* perovskite magnesium metagermanate (Pnma): PBEsol lowest optical phonon at the zone centre (negative if imaginary) -67.77 cm⁻¹, mean electronic relative permittivity 4.053, long-wavelength refractive index (mean over directions) 2.013 [observed: MgGeO3 (phase not stated): refractive index 1.741 (at 589 nm, least principal value)]
* Mn3O4 (I41/amd), Fe substituting for Mn (site 1 of 2), 1 in 12: r²SCAN+rVV10 (remark: doubtful: it includes the strain energy of another functional's geometry) substitution energy 1.11 eV
* ilmenite-type zinc metagermanate (R-3), neutral vacancy on the Zn sublattice (V_Zn), 40-atom supercell, referenced to the pure elements: AM05 (remark: doubtful: it includes the strain energy of another functional's geometry) formation energy 6.16 eV
* HgZnSSe (R3m), (11-20)-oriented surface, 16.3-Å-thick slab: r2SCAN ionization potential 5.86 eV
* Ba3Pb2Ge7 (C2/m): LDA (remark: doubtful: it includes the strain energy of another functional's geometry) energy of mixing from BaPb3 and BaGe3 in the R-3m structure 68.50 meV/atom
* MgSn2O3 (P2_1/m), (010)-oriented surface, 4.0-Å-thick slab: LAK electron affinity 2.26 eV
* 3R-MoSSe: PBE+D3(BJ) volume 18.3 Å³/atom
* diamond (carbon): r²SCAN+rVV10 calculated smallest direct gap 5.836 eV [observed: smallest direct gap 7.3 eV (diamond, Γ25'v to Γ15c)]
* lithium aluminide (LiAl) (R-3m), Sn-on-Al substitution (Sn_Al), doped at 1 in 16, biaxially strained by +2% in the (111) plane: PBEsol (remark: doubtful) density of states within about 0.4 eV of the Fermi level 0.215 states/eV per atom
* GaB2As3 (Cm), neutral As vacancy (3-fold site), 30-atom cell, from the pure elements: PBE formation energy 2.08 eV
* Ge4Si3C (P3m1), Ga-on-Ge substitution (Ga_Ge) (site 3 of 4), 1 of 16 replaced: r2SCAN density of states within about 0.4 eV of the Fermi level 0.103 states/eV per atom
* epsilon-ditungsten carbide, F-on-C substitution (F_C) (site 2 of 2), 1 of 9 replaced: PBE (remark: doubtful: it includes the strain energy of another functional's geometry) substitution energy 1.17 eV
* ZrSiC2 (P3m1): PBE (remark: doubtful: it includes the strain energy of another functional's geometry) formation energy -0.01 eV/atom
* InGa2Al2As5 (R3m), Ge-on-As substitution (Ge_As) (next to 4 Al), 20% Ge substitution: MS2 calculated gap between filled and empty levels 0.000 eV
* AgCuAl4 (Cmme): PET-MAD-S 1.6 (machine-learned potential) formation energy -0.02 eV/atom
* germanium telluride (GeTe), slab model of the (100) surface, approximately 12 Å thick, with Cd on the outermost Ge sites: PBEsol work function 4.68 eV
* Si8C7Ge (Pm), B-on-C substitution (B_C) (site 7 of 7), 14.3% B substitution: PBEsol (remark: doubtful) density of states within about 0.4 eV of the Fermi level 0.053 states/eV per atom
* FePdSnPb3 (C2): SevenNet-0 (machine-learned potential) bulk modulus 58 GPa
* SnGe4Si (Imm2): PET-OMat-S (machine-learned potential) formation energy 0.06 eV/atom
* W6C5 (C2/m), (010) surface, 9.1 Å film: PBEsol work function 4.78 eV
* YAl3N4 (P3m1), S-on-N substitution (S_N) (site 2 of 4), 1 of 16 replaced: PBE substitution energy 2.17 eV
* In3AsSb2 (Imm2), (100)-oriented surface, 6.9-Å-thick slab: PBE surface energy 0.40 J/m2
* Ga2In3As5 (Cm), neutral vacancy on the As sublattice (V_As) (site 4 of 5), 40-atom supercell, referenced to the pure elements: MACE-MPA-0+D3(BJ) (machine-learned potential) (remark: doubtful) formation energy 2.13 eV
* La3NbO7 (Cmcm), neutral vacancy on the O sublattice (V_O) (next to 2 Nb), supercell of 44 atoms: PBE mean outward shift of the defect site's first shell of neighbours -0.026 Å, largest shift of a host atom 0.246 Å
* ThSbTe (P4/nmm), (100)-oriented surface, 4.4-Å-thick slab: PBEsol (remark: doubtful) density of states within about 0.2 eV of the Fermi level 0.745 states/eV per atom
* L12 LaPb3 (Pm-3m), (111) surface, 5.7 Å film: PBE mean distance to the nearest neighbour 3.420 Å, distance between the film's outermost nuclei 2.856 Å, shortest distance between two atoms 3.394 Å
* t-hafnium oxide, (100)-oriented surface, 7.1-Å-thick slab: PBE (remark: doubtful: it includes the strain energy of another functional's geometry) surface energy 1.04 J/m2
* Ag2HgSiTe4 (I-42m), (100) surface, 15.7 Å film: HSEsol calculated smallest direct gap 1.216 eV
* ZnSiPAs (Cc), (010)-oriented surface, 7.7-Å-thick slab: AM05 electron affinity 4.39 eV
* In2Ga3PAs4 (R3m): PET-OMAD-S (machine-learned potential) volume 24.4 Å³/atom
* Zr2CoFeIn (Cmmm): PBEsol formation energy -0.31 eV/atom
* hexagonal FeGe (P6/mmm), (10-10) surface, 15.8 Å film: PBE density of states within about 0.2 eV of the Fermi level 0.786 states/eV per atom, spin polarisation near the Fermi level -36.92 %, largest spin moment on one atom 1.865 μB